DFT results

Q: What does r²SCAN+rVV10 give for B-terminated aluminium diboride-type TiB2(0001) covered by Pb(001)?
A: The interfacial work of separation is 2.12 J m-2, the work of adhesion W_ad (at most 2γ_metal) is 0.93 J m-2, the wetting angle θ is 0 deg and the vertical distance across the interface is 2.29 Å.

Q: What does r²SCAN+rVV10 with HSE06 band edges give for Pm-3n Nb3Ge(110) on Fd-3m La2Hf2O7(110) (remark: this method failed a lab check: a barrier's change between two metals on one substrate)?
A: The Schottky barrier Φ_n is 1.73 eV and the Schottky barrier Φ_p is 4.18 eV.

Task: estimate the r²SCAN+rVV10 result for the ZnSnP2(101)/ZnGeAs2(101) heterointerface, lattice match 3 (remark: not checked against measurements).
Answer: E_v(ZnSnP2) - E_v(ZnGeAs2) -0.37 eV and E_c(ZnSnP2) - E_c(ZnGeAs2) 0.32 eV

Q: What does r²SCAN with HSE06 band edges give for 6H-SiC(0001) covered by PdSi (remark: this method failed its lab check)?
A: The Schottky barrier Φ_n is 1.41 eV and the Schottky barrier Φ_p is 1.50 eV.

Q: What does r²SCAN+rVV10 with HSE06 band edges give for Pd(100)/single-layer ZrSe2 (remark: this method failed a lab check: a barrier's change between two contacts, against spectra)?
A: The Schottky barrier Φ_n is 0.42 eV and the Schottky barrier Φ_p is 0.623 eV.

Task: estimate the r²SCAN+rVV10 result for TaN-terminated TaN(11−21) (ε-TaN type) covered by Al3Sc(111) (remark: this method failed its lab check).
Answer: interfacial work of separation 2.36 J m-2, work of adhesion W_ad (at most 2γ_metal) 2.36 J m-2 and wetting angle θ 55 deg

Q: What does r2SCAN give for c-BN(110) covered by ScZn?
A: The interface energy is 2.06 J m-2.

Q: What does r²SCAN+rVV10 give for SrGa4O7(110) covered by K2MgH4(001)?
A: The interfacial work of separation is 1.09 J m-2, the smallest cross-interface atomic separation is 1.60 Å and the potential step due to the interface dipole is -1.97 eV.